Computed values

According to r2SCAN+U, CuCoF5 (space group C2/c, No. 15) has a second-order elastic constant C44 of 8.8 GPa, a second-order elastic constant C55 of 28.3 GPa, a second-order elastic constant C66 of 21.4 GPa, a second-order elastic constant C15 of -7.1 GPa, a second-order elastic constant C25 of 22.1 GPa and a second-order elastic constant C35 of -8.4 GPa.
At the r2SCAN+U shifted to the HSE06 gap level, K2Mn(CO3)2 (space group R-3m, No. 166) shows an E_onset (direct absorption, α = 1/μm) of 5.97 eV, a calculated absorption onset relative to the band gap of 0.65 eV, an E_onset (direct absorption, α = 10/μm) of 6.26 eV, a direct optical absorption coefficient α at λ = 589 nm of 0.00 per μm and an ideal solar cell efficiency for a 0.5 μm thick absorber with direct absorption only of 0.0 %.
According to r2SCAN, Zr8Rh3Ag (space group P4/mmm, No. 123) has an unscreened plasma energy of the conduction electrons of 3.43 eV, a minimum principal-axis bare plasma energy ħω_p,min of 2.14 eV, a lowest bulk plasmon energy of 12.73 eV, an αs (opaque sample) of 39 %, a fraction of daylight transmitted by a 10-nm-thick film of 17 % and a bandwidth of hyperbolic dispersion of 0.00 eV.
According to r2SCAN, Li2GeSeS2 (space group Cmc21, No. 36) has a number of electrons in occupied 4s states per Ge atom of 1.2, a Ge 4s-band center vs. VBM (occupied states) of -9.33 eV, a number of electrons in occupied 4p states per Ge atom of 2.2, a number of electrons in occupied 4p states per Se atom of 4.6, a Se 4p-band center vs. VBM (occupied states) of -1.97 eV and a number of electrons in occupied 3p states per S atom of 4.9.
According to r2SCAN, Sc3Zr2Sb3 (space group P63/mcm, No. 193) has a calculated band gap with SOC of 0.00 eV.
At the r2SCAN level, CaY2S4 (space group Cmcm, No. 63) shows a formation enthalpy of -2.41 eV per atom.
At the r2SCAN level, Fe5Rh6Zn (space group Immm, No. 71) shows a net magnetization of 1.89 μ_B/atom.
At the r2SCAN level, BaCa4Au5 (space group P4/mmm, No. 123) shows an electronic DOS at the Fermi energy of 0.63 per eV per atom.